LDA gives CaSnF6 (Fm-3m) a softest optical mode frequency at q = 0 (negative if unstable) of -26.60 cm⁻¹, a one-third of the trace of the high-frequency dielectric tensor of 1.958, a zero-frequency electronic refractive index (directional average) of 1.399 and a Δn (ne − no) of 0.000.

MACE-MPA-0 (machine-learned potential) gives Ti3Ga5 (Pmmm) a softest optical mode frequency at q = 0 (negative if unstable) of 101.9 cm⁻¹.

Measurements on ZnS (phase not stated) find a thermal conductivity of 0.27 W/(cm K) (300 K, pulse method). Measurements on ZnS (wurtzite, P63mc) find a thermal conductivity of 27 W/(m K) (in the basal plane). GGA-PBEsol gives 15R-ZnS a softest optical mode frequency at q = 0 (negative if unstable) of 47.08 cm⁻¹, an orientation-averaged phonon thermal conductivity at 300 K of 34.72 W m⁻¹ K⁻¹, a κ_lat ⊥ c at 300 K of 35.37 W m⁻¹ K⁻¹ and a mean κ_lat of the monoisotopic crystal at T = 300 K of 39.40 W m⁻¹ K⁻¹.

GGA-PBEsol predicts that GaIn2Sb3 (Cmc2_1, orthorhombic) has a softest optical mode frequency at q = 0 (negative if unstable) of 27.45 cm⁻¹, an orientation-averaged phonon thermal conductivity at 300 K of 7.227 W m⁻¹ K⁻¹ and a mean κ_lat of the monoisotopic crystal at T = 300 K of 7.263 W m⁻¹ K⁻¹.

r²SCAN predicts that BiScKCsTe4 (P2/m, monoclinic) has a softest optical mode frequency at q = 0 (negative if unstable) of 36.09 cm⁻¹, a one-third of the trace of the high-frequency dielectric tensor of 8.422 and a zero-frequency electronic refractive index (directional average) of 2.902.

GGA-PBEsol gives MgCsI3 (P6_3/mmc, hexagonal) a softest optical mode frequency at q = 0 (negative if unstable) of 16.60 cm⁻¹.

r²SCAN gives CuRb3I2 (Immm, orthorhombic) a softest optical mode frequency at q = 0 (negative if unstable) of 36.08 cm⁻¹.

PET-OMat-S (machine-learned potential) predicts that MgHfPd2 (Fm-3m) has a softest optical mode frequency at q = 0 (negative if unstable) of 87.55 cm⁻¹.

LDA gives BiSnAu (F-43m, cubic) a softest optical mode frequency at q = 0 (negative if unstable) of 92.67 cm⁻¹.

HSE predicts that KLi5Bi2 (P3m1) has a softest optical mode frequency at q = 0 (negative if unstable) of 30.50 cm⁻¹.

Stillinger-Weber (force field) gives Zn4CdS5 (R3m, rhombohedral) a softest optical mode frequency at q = 0 (negative if unstable) of 46.92 cm⁻¹.

GAM gives D019 SnTi3 a softest optical mode frequency at q = 0 (negative if unstable) of 102.6 cm⁻¹.

GGA-PBEsol predicts that RuMnHf2 (Fm-3m, cubic) (constrained to the Ta2MnRu lattice) has a softest optical mode frequency at q = 0 (negative if unstable) of 180.9 cm⁻¹.

PBE0 gives Cd3Se2Te (P3m1, trigonal) (under biaxial strain of +3% in the (0001) plane) a softest optical mode frequency at q = 0 (negative if unstable) of 21.44 cm⁻¹.

GGA-PBEsol predicts that hexagonal LiO (under biaxial strain of -0.8% in the (10-10) plane) has a softest optical mode frequency at q = 0 (negative if unstable) of 132.1 cm⁻¹, an orientation-averaged phonon thermal conductivity at 300 K of 6.499 W m⁻¹ K⁻¹, a κ_lat ⊥ c at 300 K of 7.130 W m⁻¹ K⁻¹, a κL,c(300 K) of 5.238 W m⁻¹ K⁻¹ and a mean κ_lat of the monoisotopic crystal at T = 300 K of 6.563 W m⁻¹ K⁻¹.

LDA predicts that BiMgRb (P4/nmm, tetragonal) (under biaxial strain of -0.75% in the (110) plane) has a softest optical mode frequency at q = 0 (negative if unstable) of 51.70 cm⁻¹.